## Zn₂NCl [#156], ultrathin sheet, layer count 1
PBEsol+D3 results
remark: doubtful
ionization potential (IP): 4.08 eV

## ordered Sb₂SeS₀.₅Te₁.₅ [#8]
PBEsol results
avg. NN distance (S): 2.620 Å
avg. NN distance (Se): 2.678 Å

## SnGeSi [P3m1], neutral Sn-on-Si antisite (next to 4 Sn), 24-atom cell, from the pure elements
MACE-MPA-0 (machine-learned potential) results
ΔE_f: 0.12 eV

## ScGaO3 [R32]
PBEsol results
density ρ: 5.076 g/cm3
average nearest-neighbor distance ⟨d_NN⟩: 1.992 Å
a-axis lattice constant: 5.147 Å
c-axis lattice parameter: 13.92 Å
avg. distance from Ga to its 6 NNs: 2.026 Å

## Si₂GeO₆ [#5], B_{Si} defect, substituted fraction x = 1/8
r2SCAN results
remark: doubtful: it includes the strain energy of another functional's geometry
energy of substitution: 4.59 eV

## hexagonal Li₃P [#194], at a (0001) biaxial strain of +2%
PBEsol results
theoretical largest spacing between adjacent energy levels near the Fermi level: 0.728 eV
theoretical HOMO-LUMO energy gap ΔE_HL: 0.728 eV

## Al3NO3 [R-3m], neutral N interstitial, 28-atom cell
revPBE+D3 results
total spin magnetic moment of the cell: 1 μ_B
largest single-site spin moment (m_max): 0.626 μ_B

## LaCu₂Ge₂ [#139], neutral Hᵢ defect, 25-atom supercell
PBE results
electronic density of states near the Fermi level (within about 0.4 eV): 0.255 states/eV per atom

## CuAgAl₂S₄ [#82]
LDA results
remark: doubtful: it includes the strain energy of another functional's geometry
energy of mixing ΔE_mix (reference states: CuAlS₂ and AgAlS₂, both in space group I-42d): 9.458 meV/atom

## Ta₂Si [#140], neutral V_{Ta} defect, 24-atom simulation cell, Si-rich chemical potentials
SevenNet-0 (machine-learned potential) results
ΔE_f: 1.56 eV

## Ge₃Si₂C [#8]
PBEsol results
electronic density of states near the Fermi level (within about 0.4 eV): 0.104 states/eV per atom

## NiFe [R-3m], (11-20) surface, 5.0 Å film
PBE results
net magnetic moment μ: 1.75 Bohr magnetons per atom